Simulation summary

[WC] Fe1 Ni1, (101) film, slab thickness of about 8 Å: density of states within about 0.2 eV of the Fermi level = 0.931 states/eV per atom, spin polarisation near the Fermi level = -61.85 %, largest spin moment on one atom = 2.779 μB
[optB88-vdW] TaNbAsP (space group Imm2): density of states within about 0.2 eV of the Fermi level = 0.160 states/eV per atom